Calculated properties

- amorphous phase of InGaZnO4 (270 K/ps quench), O atom (bonded to 3 In and 1 Zn; 2.89 Å from the defect) at an O vacancy (charge +2; the missing O was bonded to 2 In and 2 Zn; nearest metals In at 2.4 Å, Zn at 2.4 Å, In at 2.4 Å, Zn at 2.5 Å and Zn at 3.2 Å): r2SCAN (remark: such values missed their lab check; a learned potential made the glass) ¹⁷O quadrupolar coupling constant C_Q 3.57 MHz, EFG tensor asymmetry 0.68